## Pt at the Σ11 (113)[1-10] symmetric tilt grain boundary in fcc Ir, one solute atom per 0.86 nm²
DFT-PBEsol results
remark: the same calculation in r2SCAN missed its lab check
segregation energy from a substitutional site in bulk Ir (negative if bound) (most stable site): -0.18 eV

## F at the Ir/TaN coincidence phase boundary, (111) plane of Ir against the N-terminated (0001) plane of WC-type TaN, solute on an Ir site, 1.1 Å from the interface, 1.02 nm²/solute, 16:13 matched surface cells, rotated 13.9°, TaN strained by 2.7%/2.7%
DFT-r2SCAN results
remark: not checked against measurements; an idealized interface, with no sites tried inside the TaN; the solute relaxes over 1 Å off that site
segregation energy from a substitutional site in bulk Ir (negative if bound): -2.74 eV

## Mg at the coincidence interface of Ir(111) with N-terminated TiN(111), one solute atom per 1.02 nm², matched at 16:13 surface cells, rotated by 13.9°, TiN strained by 0.8% and 0.8%
DFT-r2SCAN results
remark: not checked against measurements; an idealized interface, with no sites tried inside the TiN
segregation energy from a substitutional site in bulk Ir (negative if bound) (most stable site): -1.44 eV

## nickel at the coincidence-lattice interface of iridium (111) with the (0001) face of β-phase Si3N4, area per solute 1.60 nm², supercell with 25:3 surface cells, rotation angle 30°, in-plane strains in Si3N4 of 3.2% and 3.2%
RPBE results
remark: not checked against measurements; an idealized interface, with no sites tried inside the Si3N4
segregation energy from a substitutional site in bulk Ir (negative if bound) (most stable site): -0.46 eV

## interfacial W in the Ir(111)/Al2O3(0001) coincidence interface (alpha polymorph of Al2O3, Al-terminated), area per solute 0.77 nm², supercell with 3:1 surface cells, rotation angle 30°, in-plane strains in Al2O3 of -1.1% and -1.1%
DFT-PBEsol results
remark: not checked against measurements; an idealized interface, with no sites tried inside the Al2O3; the cell's two interfaces act on each other across the thin layer
segregation energy from a substitutional site in bulk Ir (negative if bound) (most stable site): -0.38 eV

## interfacial Ni in the Ir(111)/SiO2(0001) coincidence interface (crystalline SiO2, α-quartz structure, O-terminated), area per solute 0.83 nm², supercell with 13:4 surface cells, rotation angle 13.9°, in-plane strains in SiO2 of -0.4% and -0.4%
DFT-r2SCAN results
remark: not checked against measurements; an idealized interface, with no sites tried inside the SiO2; the partner has distorted; may depend strongly on the coverage
segregation energy from a substitutional site in bulk Ir (negative if bound) (most stable site): -1.31 eV

## Ir(111)/bcc Ta(110) CSL heterointerface containing W, areal solute density 1/0.77 nm⁻², commensurate 6:5 surface cells, θ = 19.5°, ε(Ta) = 0.8%, -1.3%
RPBE results
remark: not checked against measurements; an idealized interface, with no sites tried inside the Ta
segregation energy from a substitutional site in bulk Ir (negative if bound) (most stable site): 0.13 eV